compound & symmetry & case & method & remark & work function [eV] \\
\hline
intermetallic ZrTa2Nb3(110) & P4/mmm & d_slab = 7.0 Å & r2SCAN+SOC & - & 4.6 \\
yttrium copper phosphide YCu4P2 & P42/mnm & (001) slab, d_slab = 3.7 Å & optB86b-vdW & - & 3.8 \\
YS & - & (001) film, about 11 Å thick, with Lu for the outermost Y & PBEsol & - & 2.5 \\
Au2Ag & I4/mmm & (001) surface, 12.3 Å film & r2SCAN & - & 5.0 \\
rhodium tin telluride RhSnTe & P21/c & (001) slab, d_slab = 12.0 Å & PBEsol & - & 4.5 \\
intermetallic GdCuGa3(100) & I4mm & d_slab = 4.1 Å & HSE06 & doubtful & 4.3 \\
Mg4Sn3 & Immm & (100) surface, 6.5 Å film & r2SCAN & - & 3.9 \\
NiVO4 & C2/c & (110) surface, 13.6 Å film & PBEsol & doubtful: the run may have ended in a false, metastable or unconverged electronic or spin state & 7.4 \\